DFT results

| compound | space group | system | expt. | functional | remark | result |
|---|---|---|---|---|---|---|
| Ge1 Ta2 | No. 139 | in the unit cell of Ta₂Sn | - | DFT (r2SCAN) | - | lowest optical phonon at the zone centre (negative if imaginary) 130.1 cm⁻¹ |
| Fe2Pt | Fd-3m | - | - | hybrid DFT (HSE06) | doubtful | lowest optical phonon at the zone centre (negative if imaginary) 104.2 cm⁻¹ |
| tetragonal perovskite KNbO₃ | - | uniaxial [001] strain of -3% | - | hybrid DFT (HSE06) | doubtful: two programs disagree under PBEsol | lowest optical phonon at the zone centre (negative if imaginary) -187.8 cm⁻¹ |
| ThSi2-type YSi₂ | No. 141 | uniaxial [100] strain of +3% | - | DFT (PBEsol) | - | lowest optical phonon at the zone centre (negative if imaginary) 95.06 cm⁻¹ |
| rock-salt ZrC | - | uniaxial [111] strain of -2% | - | HSEsol | - | lowest optical phonon at the zone centre (negative if imaginary) 410.2 cm⁻¹ |
| As2 Ba2 Sr1 | No. 164 | - | - | DFT (r2SCAN) | - | lowest optical phonon at the zone centre (negative if imaginary) 70.36 cm⁻¹ |
| Cu1 Hf1 Ni1 Rh1 | No. 47 | (001) in-plane biaxial strain of +0.8% | - | DFT (r2SCAN) | - | lowest optical phonon at the zone centre (negative if imaginary) 132.0 cm⁻¹ |
| In4As2PSb | I-4 | - | - | SG4 | - | lowest optical phonon at the zone centre (negative if imaginary) 43.42 cm⁻¹ |
| S2 Te2 Ti1 V1 | No. 187 | in the unit cell of TiMoS₂Te₂ | - | r²SCAN+rVV10 | - | lowest optical phonon at the zone centre (negative if imaginary) 27.92 cm⁻¹ |
| Ba1 Cu2 Mg1 P2 | No. 164 | - | - | hybrid DFT (HSE06) | - | lowest optical phonon at the zone centre (negative if imaginary) 74.08 cm⁻¹ |
| Al1 Br1 Cu1 Ga1 S3 | No. 8 | under +4.5% shear between [001] and [010] | - | DFT (r2SCAN) | - | lowest optical phonon at the zone centre (negative if imaginary) 53.96 cm⁻¹; mean electronic relative permittivity 5.385; long-wavelength refractive index (mean over directions) 2.321 |
| Al1 B2 Ga1 Sb4 | No. 8 | - | - | DFT (r2SCAN) | - | lowest optical phonon at the zone centre (negative if imaginary) 53.34 cm⁻¹ |
| B2 FeSi | - | (110) in-plane biaxial strain of +1% | - | HSE12s | - | lowest optical phonon at the zone centre (negative if imaginary) 296.5 cm⁻¹ |
| Bi2 O2 Se1 | No. 139 | under +3% shear between [001] and [110] | - | hybrid DFT (HSE06) | - | lowest optical phonon at the zone centre (negative if imaginary) 25.08 cm⁻¹ |
| 8H-SiC | - | pressurized to 7.5 GPa | SiC (6H, P63mc): thermal conductivity 4.9 W/(cm K), or 490 W/(m K) (293 K, doping 1e17 cm-3), thermal conductivity 4.9 W/(cm K) (single crystal, in the basal plane, 300 K, n-type, N impurity 1e17 per cm3, longitudinal heat flow); SiC (6H, P63mc) at ambient pressure: thermal conductivity 273 W/(m K) (single crystal, along c, 300 K, semi-insulating) | DFT (r2SCAN) | - | lowest optical phonon at the zone centre (negative if imaginary) 115.8 cm⁻¹; mean lattice thermal conductivity at 300 K 419.3 W/(m K); lattice thermal conductivity across the c axis at 300 K 472.7 W/(m K); lattice thermal conductivity along the c axis at 300 K 312.6 W/(m K); mean lattice thermal conductivity at 300 K with a single isotope of each element 484.2 W/(m K) |
| B-Ta2O5 | C2/c | -1.5% biaxial strain in the (001) plane, other dimensions held | unstrained Ta2O5 (phase not stated): electronic permittivity 4.84 (from refractive index squared), refractive index 2.24 (single crystal, at 514.5 nm) | DFT (r2SCAN) | - | lowest optical phonon at the zone centre (negative if imaginary) 84.02 cm⁻¹; mean electronic relative permittivity 5.160; long-wavelength refractive index (mean over directions) 2.272 |